DFT results

## ZnInAsTe (Pmm2, orthorhombic)
r2SCAN+rVV10 results
mean atomic volume: 28.2 A^3/atom